Simulation summary

According to DFT (PBEsol), Li4BaGeSi2 (space group No. 123) has a calculated electronic band gap of 0.00 eV.

At the DFT (PBEsol) level, AlCoLa2O6 (space group No. 148) shows a second-order elastic constant C13 of 127.7 GPa, a second-order elastic constant C33 of 365.9 GPa, a second-order elastic constant C44 of 91.81 GPa, a Voigt-Reuss-Hill Poisson ratio ν_VRH of 0.363, an aggregate compressional wave velocity VP of 6.254 km/s and a polycrystalline transverse sound velocity of 2.903 km/s.